DFT results

A neutral magnesium-site vacancy in CdMgSTe (I2_12_12_1, no. 24) (32-atom host supercell) was studied in DFT-PBEsol (remark: doubtful), where its net spin magnetization integrated over the cell equals 0.415 μB and its highest spin magnetic moment among all atomic sites equals 0.098 μB.
Within DFT-r2SCAN, a lead-for-arsenic substitution (site 2 of 2) in Cs2As3 (Fmmm, no. 69) (substitution level 1/18) is found to have a net spin magnetization integrated over the cell of 1 μB and a highest spin magnetic moment among all atomic sites of 0.135 μB.
Within DFT-PBEsol, a sodium-for-magnesium substitution in chalcopyrite MgSiP2 (substitution level 1/16) (remark: doubtful: the moment doesn't fit the electron count, so bands are partly filled on this k-mesh) is found to have a net spin magnetization integrated over the cell of 0.750 μB and a highest spin magnetic moment among all atomic sites of 0.062 μB.
O substituting for F (site 1 of 3) in ZnInF5 (C2/c) (1 in 20) was studied in GAM, where its net spin magnetization integrated over the cell equals 0.999 μB and its highest spin magnetic moment among all atomic sites equals 0.784 μB.
A gold-for-copper substitution (4-fold site) in Cu5MgO8 (I-4m2, no. 119) (substitution level 1/10) was studied in DFT-HSE06 (remark: not the ground state; doubtful: the cells may be in different spin or electronic states, so their differences needn't come from the stated change), where its net spin magnetization integrated over the cell equals 16 μB.
Within SCAN+rVV10, a rhodium-for-vanadium substitution in B-V2O5 (C2/c, no. 15) (substitution level 1/8) is found to have a net spin magnetization integrated over the cell of 2 μB and a highest spin magnetic moment among all atomic sites of 0.821 μB.
A neutral Zr vacancy in SnZrCl6 (R-3) (32-atom cell) was studied in DFT-PBEsol (remark: doubtful: the moment doesn't fit the electron count, so bands are partly filled on this k-mesh), where its net spin magnetization integrated over the cell equals 0.534 μB and its highest spin magnetic moment among all atomic sites equals 0.104 μB.
Within TM, a bismuth-for-hafnium substitution in orthorhombic HfSrO3 (Pnma, no. 62) (substitution level 1/8) (remark: doubtful) is found to have a net spin magnetization integrated over the cell of 0.111 μB and a highest spin magnetic moment among all atomic sites of 0.023 μB.
A silver-for-palladium substitution in PdK2F3Cl (Amm2, no. 38) (substitution level 1/4) was studied in DFT-PBEsol, where its net spin magnetization integrated over the cell equals 1 μB and its highest spin magnetic moment among all atomic sites equals 0.458 μB.
An iridium-for-tin substitution in columbite-type SnO2 (substitution level 1/8) was studied in DFT-r2SCAN, where its net spin magnetization integrated over the cell equals 1 μB and its highest spin magnetic moment among all atomic sites equals 0.551 μB.
Within PBEsol+D3(BJ), a lutetium-for-strontium substitution in SrLiP (P-6m2, no. 187) (substitution level 1/8) (remark: doubtful: the moment doesn't fit the electron count, so bands are partly filled on this k-mesh) is found to have a net spin magnetization integrated over the cell of 0.815 μB and a highest spin magnetic moment among all atomic sites of 0.035 μB.
A neutral N interstitial in Ti4SnTe8 (R-3m) (26-atom cell) was studied in vdW-DF2 (remark: doubtful: the moment doesn't fit the electron count, so bands are partly filled on this k-mesh), where its net spin magnetization integrated over the cell equals 0.675 μB and its highest spin magnetic moment among all atomic sites equals 0.349 μB.